Computed values

## BaPtPdIn$_{2}$ in P4/nmm
r2SCAN results
density of states N(E) averaged over approximately E$_{F}$ ± 0.4 eV: 0.522 states/eV per atom

## Mg$_{5}$HfAu$_{6}$ in C2/m
r²SCAN+SOC results
density of states N(E) averaged over approximately E$_{F}$ ± 0.4 eV: 0.345 states/eV per atom

## HfZrRuRh in F-43m, neutral Zr-on-Hf antisite, 32-atom cell
r²SCAN+SOC results
density of states N(E) averaged over approximately E$_{F}$ ± 0.4 eV: 0.737 states/eV per atom

## Ca2MgPt4Ge3 in C222, Cu substituting for Pt (site 2 of 3), 1 in 12
r2SCAN results
remark: doubtful: the cells may differ in a second way, such as a distortion that only some of them made, so their differences needn't come from the stated change
density of states N(E) averaged over approximately E$_{F}$ ± 0.4 eV: 0.470 states/eV per atom